Calculations on Li₂HgZn₂SnS₆ (space group P4̄, #81) with r²SCAN yield a modulus of rigidity (G) of 21 GPa and an elastic modulus (E) of 55 GPa. Calculations on LiDyO₂ (space group P2₁/c, #14) with r²SCAN yield a modulus of rigidity (G) of 51 GPa and an elastic modulus (E) of 133 GPa.